DFT results

Compound, Case, Theory, Transition-state cell volume normalised by the number of cation sites [Å^3], Theoretical energy band gap (at the transition state) [eV]
polar orthorhombic (Pca21) HfO2 with Ce on 6.25% of the cation sites, "(001) film at +3% biaxial strain, one quasi-random Hf30Ce2O64 cell, lowest unconstrained path found for polarization reversal in 32 formula units", r2SCAN+rVV10, 35.26, 2.30
HfO2 (polar orthorhombic Pca2₁) doped with Y on 6.25% of the cation sublattice and charge-balanced by vacancies on 1.56% of O sites, "(001) film at -3% biaxial strain, one quasi-random Hf30Y2O63 cell, uniform polarization reversal through the tetragonal structure", r2SCAN+rVV10, 32.05, 4.16